DFT results

We ran r2SCAN on a Ga atom (neighbours O at 1.84, 1.85, 1.88 and 1.89 Å; nearest metal Ga at 3.06 Å; 2.32 Å from the defect) at interstitial H (charge 0; as H on metal; nearest metals Zn at 2.0 Å, Ga at 2.3 Å, Ga at 2.5 Å, Zn at 2.6 Å and Zn at 2.7 Å) in InGaZnO4 with an amorphous structure (remark: a learned potential made the glass; the structure isn't a minimum in HSE06; this form is never the stable one in HSE06) and found that its net s spin on the atom (in its PAW sphere) is -0.004 electrons, its net p spin on the atom (in its PAW sphere) is -0.005 electrons and its net d spin on the atom (in its PAW sphere) is 0.001 electrons.
We ran HSE06 on r2SCAN geometries on an In atom (neighbours O at 2.12, 2.16, 2.20, 2.27 and 2.45 Å; nearest metal Ga at 3.15 Å; 2.01 Å from the defect) with the most spin in its sphere at an O vacancy (charge +1; the missing O was bonded to 2 In and 2 Ga; nearest metals In at 2.0 Å, In at 2.4 Å, Ga at 2.4 Å, Ga at 2.7 Å and Zn at 3.1 Å) in amorphous In-Ga-Zn oxide (In:Ga:Zn = 2:3:1) (remark: a learned potential made the glass; it may ionize in a larger cell; this form is never the stable one in HSE06) and found that its net s spin on the atom (in its PAW sphere) is 0.120 electrons, its net p spin on the atom (in its PAW sphere) is 0.063 electrons and its net d spin on the atom (in its PAW sphere) is 0.007 electrons.
We ran LAK on r2SCAN geometries on an O atom (neighbours Zn at 1.96 Å (which has 4 O), Zn at 1.97 Å (4 O), Zn at 2.03 Å (3 O), Zn at 2.07 Å (4 O); 5.45 Å from the defect) at an O vacancy holding one H (charge 0; as H on metal; the missing O was bonded to 1 Ga and 2 Zn; nearest metals Ga at 1.6 Å, Zn at 2.1 Å, Zn at 2.9 Å, Zn at 3.1 Å and Zn at 3.5 Å) in amorphous Ga-Zn oxide (Ga:Zn = 1:5) (remark: a learned potential made the glass; this form is never the stable one in HSE06) and found that its net s spin on the atom (in its PAW sphere) is 0.006 electrons and its net p spin on the atom (in its PAW sphere) is 0.047 electrons.
We ran LAK on r2SCAN geometries on an H atom (neighbours Ga at 1.64 Å (which has 4 O), Zn at 2.02 Å (3 O); nearest O at 2.68 and 2.77 Å) at an O vacancy holding one H (charge 0; as H on metal; the missing O was bonded to 2 Ga and 1 Zn; nearest metals Ga at 1.7 Å, Zn at 2.0 Å, Ga at 2.8 Å, Ga at 3.3 Å and Ga at 3.3 Å) in amorphous In-Ga-Zn oxide (In:Ga:Zn = 1:3:2) (remark: a learned potential made the glass; it may ionize in a larger cell; this form is never the stable one in HSE06) and found that its net s spin on the atom (in its PAW sphere) is 0.002 electrons.
When an In atom (neighbours O at 2.08, 2.12, 2.13, 2.27, 2.34 and 2.38 Å; H at 2.12 Å; nearest metal Ga at 3.07 Å; 2.12 Å from the defect) at interstitial H (charge 0; as H on metal; nearest metals In at 2.1 Å, Ga at 2.7 Å, In at 2.8 Å, In at 3.2 Å and Ga at 3.2 Å) in amorphous In-Ga mixed oxide with a molar In-to-Ga ratio of 2:1 is calculated with HSE06 on r2SCAN geometries (remark: a learned potential made the glass; the structure isn't a minimum in HSE06; this form is never the stable one in HSE06), the net s spin on the atom (in its PAW sphere) is -0.006 electrons, the net p spin on the atom (in its PAW sphere) is 0.002 electrons and the net d spin on the atom (in its PAW sphere) is 0.010 electrons.
We ran HSE06 on r2SCAN geometries on an O atom (neighbours Ga at 1.86 Å (which has 5 O), Ga at 1.93 Å (5 O), In at 2.16 Å (4 O); 3.34 Å from the defect) at an O vacancy (charge +1; the missing O was bonded to 2 In and 1 Ga; nearest metals In at 1.9 Å, Ga at 2.2 Å, In at 2.2 Å, Zn at 3.8 Å and In at 3.9 Å) in amorphous In-Ga-Zn oxide (In:Ga:Zn = 2:1:1) (remark: a learned potential made the glass; this form is never the stable one in HSE06) and found that its net s spin on the atom (in its PAW sphere) is 0.003 electrons and its net p spin on the atom (in its PAW sphere) is 0.046 electrons.
When an In atom (neighbours O at 2.12, 2.15, 2.17, 2.26 and 2.30 Å; nearest metal Ga at 3.23 Å; 1.9 Å from the defect) at an O vacancy holding one H (charge 0; as H on metal; the missing O was bonded to 3 In and 1 Zn; nearest metals In at 1.9 Å, Ga at 1.9 Å, In at 2.5 Å, In at 3.0 Å and Zn at 3.0 Å) in amorphous 4:1:1 indium-gallium-zinc oxide is calculated with HSE06 on r2SCAN geometries (remark: a learned potential made the glass; the structure isn't a minimum in HSE06; it may ionize in a larger cell; this form is never the stable one in HSE06), the net s spin on the atom (in its PAW sphere) is 0.048 electrons, the net p spin on the atom (in its PAW sphere) is 0.041 electrons and the net d spin on the atom (in its PAW sphere) is 0.012 electrons.
We ran HSE06 on r2SCAN geometries on a Ga atom (neighbours O at 1.80, 1.83, 1.86 and 1.93 Å; nearest metal Zn at 3.02 Å; 3.93 Å from the defect) at an O vacancy (charge +1; the missing O was bonded to 1 Ga and 3 Zn; nearest metals Zn at 1.7 Å, Zn at 1.7 Å, Zn at 2.5 Å, Ga at 2.8 Å and Zn at 3.1 Å) in amorphous 1:3:6 indium-gallium-zinc oxide (remark: a learned potential made the glass; this form is never the stable one in HSE06) and found that its net s spin on the atom (in its PAW sphere) is 0.002 electrons, its net p spin on the atom (in its PAW sphere) is 0.001 electrons and its net d spin on the atom (in its PAW sphere) is 0.001 electrons.